DFT results

## YNi2In3 (space group P6/mmm)
DFT-r2SCAN results
bulk resistivity times mean free path along the axis where the product is largest: 12.9 ×10⁻¹⁶ Ω m²

## SrCu3Rh4O12 (space group Im-3)
r2SCAN+U results
magnetisation μ0M: 0.39 T
spin polarisation at the Fermi level: -77 %

## V3CsF9 (space group #191)
DFT-HSE06 results
calculated bandgap Eg for a single spin orientation: 8.62 eV

## Cu4RhY (space group #216)
DFT-r2SCAN results
density of states at the Fermi energy: 0.57 per eV per atom